DFT results

Calculations on a neutral N monovacancy (site 2 of 3) in MoHf$_2$N$_3$ in P$\bar{6}$m2 (48-atom simulation cell, with respect to the elemental phases) with HSE06 (remark: doubtful: it includes the strain energy of another functional's geometry) yield a defect formation enthalpy ΔH$_f$ of 0.6 eV.